Simulation summary

Calculations on HgPb3Se3Te [R3m] (at 8 GPa) with r2SCAN meta-GGA yield a volume of 24.6 Å³ per atom.

With r2SCAN+SOC, we obtain for hexagonal TiAu₂Ga [P6₃/mmc, no. 194] a volume of 17.3 Å³ per atom.

With PET-OMat-S (machine-learned potential), we obtain for orthorhombic HfTiSi [Ima2, no. 46] a volume of 17.3 Å³ per atom.

Calculations on tetragonal Ti₂Ru₃AgAl₂ [P4/mmm, no. 123] with DFT-LDA yield a volume of 13.9 Å³ per atom.